compound, case, functional, remark, result
N-on-O substitutional defect near the amorphous Al₂O₃/amorphous InGaZn₄O₇ heterointerface, "distance to interface 1 = 2.3 Å, in a-Al₂O₃, Al coordination number 4", HSE06, one site in one model; a metastable level; this method missed its lab check, transition level above valence band of amorphous InGaZn4O7 (+1/0) 1.72 eV; transition level below conduction band of amorphous InGaZn4O7 (+1/0) 0.75 eV; transition level above valence band of amorphous Al2O3 (+1/0) 1.70 eV; transition level below conduction band of amorphous Al2O3 (+1/0) 3.74 eV
near-interface oxygen vacancy in a-HfO₂/a-InGaZn₄O₇, 1.8 angstroms inside the InGaZn₄O₇ (amorphous) from interface 1, TASK, one site in one model; one charge is only metastable; the glass itself may hold the carrier; a lower structure may be missing; the same calculation in HSE06 missed its lab check, transition level above valence band of amorphous InGaZn4O7 (+2/0) 2.37 eV